* rutile titania (P4<sub>2</sub>/mnm), F–vacancy defect pair (F<sub>O</sub>–V<sub>O</sub>), charge +3, atom: Ti with 4 O at 1.76 to 1.91 Å and 1 F at 2.07 Å, 2.1 Å from the defect: PBEsol ΔSCF on r2SCAN geometries (remark: such values missed their lab check, which had only other elements) core-level Ti 2p binding-energy shift (relative to the perfect crystal) -0.17 eV
* monoclinic HfO2(010) between TiN(001) electrodes with 7.5 more O per nm², Ti atom (bonded to 3 O at 1.92 to 2.19 Å and 3 N at 2.12 to 2.25 Å; bonded to the added O; 0.4 Å outside the electrode's outer plane) at O on N's site (0.3 Å into the electrode from the electrode's outer plane) in a stack: PBEsol ΔSCF on r2SCAN geometries (remark: atoms' shifts narrowly missed their lab check; one small model of the interface) core-level Ti 2p binding-energy shift (relative to the same atom without the defect) 0.18 eV, initial-state part of the Ti 2p shift (relative to the same atom without the defect) 0.31 eV, final-state (screening) part of the Ti 2p shift (relative to the same atom without the defect) -0.13 eV
* TiN(001)/a-SiO<sub>2</sub>/TiN(001) MIM structure with 1.7 added oxygen atoms per nm², Ti atom (bonded to 4 N at 1.94 to 2.14 Å and 1 O at 2.23 Å; 2.8 Å from the defect's centre; in the electrode's outer plane) at Al on N's site (2.0 Å into the amorphous SiO2 from the electrode's outer plane) in a stack: LAK ΔSCF on r2SCAN geometries (remark: atoms' shifts narrowly missed their lab check; one small model of the interface; atoms move off their sites) core-level Ti 2p binding-energy shift (relative to the same atom without the defect) -0.95 eV
* TiN(111)/orthorhombic Hf<sub>0.5</sub>Zr<sub>0.5</sub>O<sub>2</sub>/TiN(111) stack, Ti atom (bonded to 4 N at 2.02 to 2.11 Å and 1 O at 2.11 Å; 3.0 Å from the defect's centre; in the electrode's outer plane that the polarization points towards) at a Ti vacancy (in the electrode's outer plane that the polarization points towards) in a stack: LAK ΔSCF on r2SCAN geometries (remark: atoms' shifts narrowly missed their lab check; one small model of the interface; atoms move off their sites; the stack's own moments are left out) core-level Ti 2p binding-energy shift (relative to the same atom without the defect) -0.10 eV
* baddeleyite (zirconium oxide), Ga–Ti defect pair (Ga<sub>Zr</sub>–Ti<sub>Zr</sub>), charge -1, atom: Ti with 7 O at 1.88 to 2.40 Å, part of the defect: r2SCAN ΔSCF (remark: such values missed their lab check, which had only other elements) core-level Ti 2p binding-energy shift (relative to Ti on Zr's site at charge 0) -0.30 eV, initial-state part of the Ti 2p shift (relative to Ti on Zr's site at charge 0) -0.33 eV, final-state (screening) part of the Ti 2p shift (relative to Ti on Zr's site at charge 0) 0.03 eV
* 4H-carborundum, P–Ti defect pair (P<sub>Si</sub>–Ti<sub>Si</sub>), 4H polytype, charge +1, on the Si site with 4 C at 1.88 to 1.89 Å, atom: Ti with 4 C at 1.99 to 2.05 Å, part of the defect: HSE06 ΔSCF on r2SCAN geometries (remark: such values missed their lab check, which had only other elements) core-level Ti 2p binding-energy shift (relative to Ti on Si's site at charge 0) 0.48 eV
* TiN(001)/a-ZrO<sub>2</sub>/TiN(001) MIM structure with 5.2 added oxygen atoms per nm², Ti atom (bonded to 5 N at 2.00 to 2.16 Å and 1 F at 2.10 Å; bonded to the added F; in the electrode's outer plane) at F on O's site (1.9 Å into the amorphous ZrO2 from the electrode's outer plane) in a stack: r2SCAN ΔSCF (remark: atoms' shifts narrowly missed their lab check; one small model of the interface) core-level Ti 2p binding-energy shift (relative to the same atom without the defect) -0.40 eV